Computed values

- Au2Cu (space group I4/mmm): MACE-MPA-0 (machine-learned potential) (remark: without LO-TO splitting) highest phonon wavenumber at q = 0 (without LO–TO splitting) 179 cm⁻¹
- GaIn2Sc3 (space group P4/mmm, tetragonal): DFT-r2SCAN unit-cell parameter a 3.166 angstrom, cell parameter along the c axis 12.57 angstrom, density 5.721 g/cc, average nearest-neighbor distance ⟨d_NN⟩ 3.020 angstrom, average bond length from Ga to its 12 closest atoms 2.998 angstrom
- Br6Cs2HgSn (space group R-3, rhombohedral): MACE-MPA-0+D3(BJ) (machine-learned potential) (remark: without LO-TO splitting) highest phonon wavenumber at q = 0 (without LO–TO splitting) 130 cm⁻¹
- SrCaO4 (space group C2): PBEsol+D3(BJ) (remark: doubtful: it includes the strain energy of another functional's geometry) E_f -2.14 eV/atom